DFT results

When tantalum carbide (TaC) in No. 225 (pure shear stress on the (110) plane in the [1-10] direction) is calculated with r²SCAN, the interatomic distance of the most elongated Ta-C neighbor pair at 0% applied shear strain is 2.231 Å, the interatomic distance of the most elongated Ta-C neighbor pair at 1.4% applied shear strain is 2.247 Å, the interatomic distance of the most elongated Ta-C neighbor pair at 3.5% applied shear strain is 2.273 Å and the interatomic distance of the most elongated Ta-C neighbor pair at 7% applied shear strain is 2.320 Å.